Task: estimate the PBE result for InAl<sub>3</sub>N<sub>2</sub>P<sub>2</sub> [Pm].
Answer: ⟨d<sub>NN</sub>⟩ (In site, 2-fold coordination) 2.221 Å